* low-density amorphous InGaZnO$_4$ (5.24 g/cm³), Ga atom (bonded to 4 O; to 5 O without the defect; 2.85 Å from the defect) at an O vacancy holding two H (charge +2; as one H on metal and a hydroxyl; the missing O was bonded to 2 In and 1 Ga; nearest metals Ga at 1.8 Å, In at 2.3 Å, In at 2.4 Å, Ga at 3.2 Å and In at 3.4 Å): DFT-r2SCAN (remark: such values missed their lab check; a learned potential made the glass) ⁷¹Ga quadrupolar coupling constant C_Q 27.3 MHz, quadrupolar asymmetry parameter η$_Q$ 0.11